Simulation summary

crystal  symmetry  system  theory  magnetic moment per atom [μ_B/atom]
rhombohedral Na2MoBr6  R-3  -4.5% uniaxial strain parallel to [11-20]  r2SCAN  0.22